bare Ru(0001), I atom (bonded to 3 Ru of the surface) of reacted EtI (split into C2H5 (on Ru) and I (on Ru)), coverage 0.99 per nm²
functional: RPBE ΔSCF on r2SCAN+rVV10 geometries
remark: its lab check passed, but had no case like this; other products may be lower
binding energy E_b of the iodine 3d5/2 level with respect to the Fermi energy after calibration to one experimental line: 620.03 eV

clean Si(100)-p(2×2) with buckled dimers, I atom (bonded to Si, and to Si of the surface) of intact adsorbed SiH2I2, adsorption density 0.85 nm⁻²
functional: r2SCAN ΔSCF on r2SCAN+rVV10 geometries
remark: its lab check passed, but had no case like this; at best metastable, as a reacted form is lower
binding energy E_b of the iodine 3d5/2 level with respect to the vacuum level of the surface without adsorbates (calibrated to one measured line): 626.04 eV

bare α-Al2O3(0001), I atom (in I3Si; bonded to Si) of reacted SiI4 (split into I3Si (on Al and O) and I (on Al)), coverage 0.73 per nm²
functional: r2SCAN ΔSCF on r2SCAN+rVV10 geometries
remark: its lab check passed, but had no case like this; other products may be lower
binding energy E_b of the iodine 3d5/2 level with respect to the vacuum level of the surface without adsorbates (calibrated to one measured line): 625.75 eV

hydroxylated monoclinic HfO2(-111), with 2.3 terminal OH and 2.3 bridging OH per nm², I atom (in HfI3; bonded to Hf, and to Hf of the surface; one of 2 alike) of reacted HfI4 (split into HfI3 (on Hf and O) and I (on Hf)), coverage 0.76 per nm²
functional: HSE06 ΔSCF on r2SCAN+rVV10 geometries
remark: its lab check passed, but had no case like this; other products may be lower
binding energy E_b of the iodine 3d5/2 level with respect to the vacuum level of the surface without adsorbates (calibrated to one measured line): 624.49 eV

bare Mo(110) slab, I atom (bonded to C, and to 3 Mo of the surface) of intact adsorbed EtI, adsorption density 0.89 nm⁻²
functional: r2SCAN ΔSCF on r2SCAN+rVV10 geometries
remark: its lab check passed, but had no case like this; at best metastable, as a reacted form is lower
binding energy E_b of the iodine 3d5/2 level with respect to the Fermi energy after calibration to one experimental line: 620.62 eV

p(2×2)-O/Ir(111) (0.25 ML, fcc hollow), I atom (bonded to Si, and to Ir of the surface) of intact adsorbed SiH2I2, adsorption density 0.98 nm⁻²
functional: RPBE ΔSCF on r2SCAN+rVV10 geometries
remark: its lab check passed, but had no case like this; at best metastable, as a reacted form is lower
binding energy E_b of the iodine 3d5/2 level with respect to the Fermi energy after calibration to one experimental line: 619.49 eV

bare Cu(111) slab, I atom (in ISi; bonded to Si) of reacted SiI4 (split into ISi (on Cu) and 3 × I (on Cu)), adsorption density 1.14 nm⁻²
functional: PBEsol ΔSCF on r2SCAN+rVV10 geometries
remark: its lab check passed, but had no case like this; other products may be lower; a charge-transfer final state, so the main line may lie higher
binding energy E_b of the iodine 3d5/2 level with respect to the Fermi energy after calibration to one experimental line: 619.61 eV